LaNi2 [I41/amd], element: Ni; r2SCAN, with a core hole; mean EB(Ni 2p3/2) with the core hole included: 852.09 eV; ΔEB of Ni 2p3/2 (max − min over sites): 0.00 eV
antifluorite Na2S [Fm-3m]; r2SCAN+rVV10; ΔHf: -1.3 eV/atom; vs experiment: formation enthalpy -364.8 kJ/mol (298 K)
SnRb2As2 [Ibam, #72]; DFT-PBE; density ρ: 3.84 g/cm^3; ΔE vs. competing phases: -16 meV/atom; E_coh: 2.55 eV/atom
BeNi3Mg2 [R-3m, #166]; a learned potential, quasi-harmonic to first order, on a structure that the potential relaxed and DFT didn't; axial thermal expansivity (1/c)(dc/dT) at 300 K from an ML potential: 13.2 ppm/°C
SnZnGeO5 [C2/c, #15]; DFT-HSE06; volume per atom: 13 Å3/atom
Ba2NiPdH6 [Fm-3m]; DFT-r2SCAN; ΔHf: -0.5 eV/atom
GaAlSe3 [Cc]; r2SCAN+rVV10; DOS effective mass of electrons mde: 0.59 m0; m*e along the lightest axis: 0.20 m0; m*e along the heaviest axis: 0.53 m0; splitting between the lowest and next conduction bands at the conduction band minimum: 0.68 eV; hole DOS mass: 3.02 m0; smallest principal effective mass of holes: 0.46 m0
Al2GaN3 [P3m1, #156]; DFT-r2SCAN; ΔHf: -1.3 eV/atom